Computed values

* CrMoF5 (P21/c): r²SCAN+U volume 14.7 Å³/atom